HSE06 on r2SCAN geometries gives the 36 In atoms in amorphous indium gallium zinc oxide with an atomic ratio of In:Ga:Zn = 2:1:1 (quenched, defect-free, sample ID 4) (remark: such values missed their lab check, which had only other elements; a learned potential made the glass) a site-averaged absolute value of C_Q for ¹¹⁵In (all In sites) of 220 MHz, a mean absolute ¹¹⁵In quadrupolar coupling constant C_Q over the 16 sites coordinated by 5 O atoms of 256 MHz and a mean absolute ¹¹⁵In quadrupolar coupling constant C_Q over the 20 sites coordinated by 6 O atoms of 192 MHz.
HSE06 on r2SCAN geometries predicts that the 18 In atoms in amorphous In-Ga-Zn oxide (In:Ga:Zn = 1:1:2) (defect-free, quenched sample 1) (remark: such values missed their lab check, which had only other elements; a learned potential made the glass) has a site-averaged absolute value of C_Q for ¹¹⁵In (all In sites) of 212 MHz, a mean absolute ¹¹⁵In quadrupolar coupling constant C_Q over the 5 sites coordinated by 5 O atoms of 217 MHz and a mean absolute ¹¹⁵In quadrupolar coupling constant C_Q over the 11 sites coordinated by 6 O atoms of 190 MHz.
r²SCAN gives the 36 In atoms in amorphous In-Zn oxide (In:Zn = 1:1) (defect-free, quenched sample 3) (remark: such values missed their lab check, which had only other elements; a learned potential made the glass) a site-averaged absolute value of C_Q for ¹¹⁵In (all In sites) of 196 MHz, a mean absolute ¹¹⁵In quadrupolar coupling constant C_Q over the 15 sites coordinated by 5 O atoms of 220 MHz and a mean absolute ¹¹⁵In quadrupolar coupling constant C_Q over the 21 sites coordinated by 6 O atoms of 179 MHz.
HSE06 on r2SCAN geometries gives the 12 In atoms in amorphous indium gallium zinc oxide with an atomic ratio of In:Ga:Zn = 1:3:2 (quenched, defect-free, sample ID 5) (remark: such values missed their lab check, which had only other elements; a learned potential made the glass) a site-averaged absolute value of C_Q for ¹¹⁵In (all In sites) of 206 MHz, a mean absolute ¹¹⁵In quadrupolar coupling constant C_Q over the 7 sites coordinated by 5 O atoms of 227 MHz and a mean absolute ¹¹⁵In quadrupolar coupling constant C_Q over the 5 sites coordinated by 6 O atoms of 176 MHz.
HSE06 on r2SCAN geometries gives the 48 In atoms in amorphous indium gallium zinc oxide with an atomic ratio of In:Ga:Zn = 4:1:1 (quenched, defect-free, sample ID 1) (remark: such values missed their lab check, which had only other elements; a learned potential made the glass) a site-averaged absolute value of C_Q for ¹¹⁵In (all In sites) of 205 MHz, a mean absolute ¹¹⁵In quadrupolar coupling constant C_Q over the 3 sites coordinated by 4 O atoms of 209 MHz, a mean absolute ¹¹⁵In quadrupolar coupling constant C_Q over the 24 sites coordinated by 5 O atoms of 210 MHz and a mean absolute ¹¹⁵In quadrupolar coupling constant C_Q over the 21 sites coordinated by 6 O atoms of 200 MHz.
HSE06 on r2SCAN geometries gives the 40 In atoms in amorphous indium gallium zinc oxide with an atomic ratio of In:Ga:Zn = 5:1:3 (quenched, defect-free, sample ID 1) (remark: such values missed their lab check, which had only other elements; a learned potential made the glass) a site-averaged absolute value of C_Q for ¹¹⁵In (all In sites) of 187 MHz, a mean absolute ¹¹⁵In quadrupolar coupling constant C_Q over the 13 sites coordinated by 5 O atoms of 228 MHz and a mean absolute ¹¹⁵In quadrupolar coupling constant C_Q over the 27 sites coordinated by 6 O atoms of 167 MHz.
r2SCAN with semicore states gives amorphous indium gallium zinc oxide with an atomic ratio of In:Ga:Zn = 3:1:1 (defect-free) (remark: such values missed their lab check, which had only other elements; a learned potential made the glass) a site-averaged absolute QCC (C_Q) of In-115, mean across 4 quenched structures of 216 MHz, a ¹¹⁵In NMR quadrupolar coupling C_Q (mean absolute value, minimum over 4 melt-quench models) of 202 MHz, a maximum over 4 quenched structures of the average absolute quadrupolar coupling C_Q for ¹¹⁵In of 226 MHz and a scatter (1σ) of the mean size of the quadrupole coupling C_Q of ¹¹⁵In (over 4 quenched samples) of 11 MHz.
LAK on r2SCAN geometries gives the 24 In atoms in amorphous InGaZnO4 of low density (5.24 g/cm³) (defect-free, quenched sample 3) (remark: such values missed their lab check, which had only other elements; a learned potential made the glass) a site-averaged absolute value of C_Q for ¹¹⁵In (all In sites) of 223 MHz, a mean absolute ¹¹⁵In quadrupolar coupling constant C_Q over the 15 sites coordinated by 5 O atoms of 241 MHz and a mean absolute ¹¹⁵In quadrupolar coupling constant C_Q over the 7 sites coordinated by 6 O atoms of 176 MHz.
r2SCAN with semicore states predicts that the 32 In atoms in amorphous indium gallium zinc oxide with an atomic ratio of In:Ga:Zn = 4:2:3 (quenched, defect-free, sample ID 2) (remark: such values missed their lab check, which had only other elements; a learned potential made the glass) has a site-averaged absolute value of C_Q for ¹¹⁵In (all In sites) of 223 MHz, a mean absolute ¹¹⁵In quadrupolar coupling constant C_Q over the 14 sites coordinated by 5 O atoms of 226 MHz and a mean absolute ¹¹⁵In quadrupolar coupling constant C_Q over the 16 sites coordinated by 6 O atoms of 206 MHz.
LAK on r2SCAN geometries predicts that the 18 In atoms in amorphous indium gallium zinc oxide with an atomic ratio of In:Ga:Zn = 1:2:1 (quenched, defect-free, sample ID 4) (remark: such values missed their lab check, which had only other elements; a learned potential made the glass) has a site-averaged absolute value of C_Q for ¹¹⁵In (all In sites) of 193 MHz, a mean absolute ¹¹⁵In quadrupolar coupling constant C_Q over the 7 sites coordinated by 5 O atoms of 208 MHz and a mean absolute ¹¹⁵In quadrupolar coupling constant C_Q over the 11 sites coordinated by 6 O atoms of 183 MHz.
r2SCAN with semicore states predicts that the 72 In atoms in amorphous In<sub>2</sub>O<sub>3</sub> (a-In<sub>2</sub>O<sub>3</sub>) (quenched, defect-free, sample ID 4) (remark: such values missed their lab check, which had only other elements; a learned potential made the glass) has a site-averaged absolute value of C_Q for ¹¹⁵In (all In sites) of 204 MHz, a mean absolute ¹¹⁵In quadrupolar coupling constant C_Q over the 30 sites coordinated by 5 O atoms of 219 MHz and a mean absolute ¹¹⁵In quadrupolar coupling constant C_Q over the 40 sites coordinated by 6 O atoms of 196 MHz.
HSE06 on r2SCAN geometries gives the 12 In atoms in amorphous In-Zn-O with In:Zn = 1:5 (quenched, defect-free, sample ID 2) (remark: such values missed their lab check, which had only other elements; a learned potential made the glass) a site-averaged absolute value of C_Q for ¹¹⁵In (all In sites) of 150 MHz, a mean absolute ¹¹⁵In quadrupolar coupling constant C_Q over the 8 sites coordinated by 5 O atoms of 159 MHz and a mean absolute ¹¹⁵In quadrupolar coupling constant C_Q over the 4 sites coordinated by 6 O atoms of 133 MHz.
HSE06 on r2SCAN geometries predicts that the 12 In atoms in amorphous indium gallium zinc oxide with an atomic ratio of In:Ga:Zn = 1:4:1 (quenched, defect-free, sample ID 1) (remark: such values missed their lab check, which had only other elements; a learned potential made the glass) has a site-averaged absolute value of C_Q for ¹¹⁵In (all In sites) of 233 MHz, a mean absolute ¹¹⁵In quadrupolar coupling constant C_Q over the 7 sites coordinated by 5 O atoms of 239 MHz and a mean absolute ¹¹⁵In quadrupolar coupling constant C_Q over the 5 sites coordinated by 6 O atoms of 225 MHz.
HSE06 on r2SCAN geometries gives the 28 In atoms in amorphous indium gallium zinc oxide with an atomic ratio of In:Ga:Zn = 2:2:1 (quenched, defect-free, sample ID 4) (remark: such values missed their lab check, which had only other elements; a learned potential made the glass) a site-averaged absolute value of C_Q for ¹¹⁵In (all In sites) of 241 MHz, a mean absolute ¹¹⁵In quadrupolar coupling constant C_Q over the 14 sites coordinated by 5 O atoms of 234 MHz and a mean absolute ¹¹⁵In quadrupolar coupling constant C_Q over the 12 sites coordinated by 6 O atoms of 239 MHz.
r2SCAN with semicore states predicts that the 48 In atoms in amorphous In-Zn oxide (In:Zn = 2:1) (defect-free, quenched sample 2) (remark: such values missed their lab check, which had only other elements; a learned potential made the glass) has a site-averaged absolute value of C_Q for ¹¹⁵In (all In sites) of 206 MHz, a mean absolute ¹¹⁵In quadrupolar coupling constant C_Q over the 20 sites coordinated by 5 O atoms of 205 MHz and a mean absolute ¹¹⁵In quadrupolar coupling constant C_Q over the 27 sites coordinated by 6 O atoms of 206 MHz.